Calculated properties

When diterbium trioxide in P-3m1, No. 164 (biaxial ε_∥ = +1%, (0001) plane) is calculated with PBEsol, the DOS near E_F (about ±0.2 eV) is 2.576 states/eV per atom, the spin polarisation near the Fermi level is -100 %, the largest atomic spin magnetic moment is 5.811 Bohr magnetons, the energy relative to the unstrained structure is 2.293 meV atom⁻¹ and the ⟨σ_∥⟩ (tension positive) is 2.640 GPa.
When Co2TaSi2 in I4/mmm, No. 139 (biaxial ε_∥ = +1.2%, (100) plane) is calculated with r2SCAN, the c-axis lattice parameter is 9.781 angstrom, the calculated density is 9.334 g/cc, the mean nearest-neighbour (NN) spacing is 2.322 angstrom, the minimum first-shell distance around Ta is 2.793 angstrom, the longest Ta–neighbour distance in the first coordination sphere is 3.060 angstrom and the strain along the (100) plane normal is -1.024 %.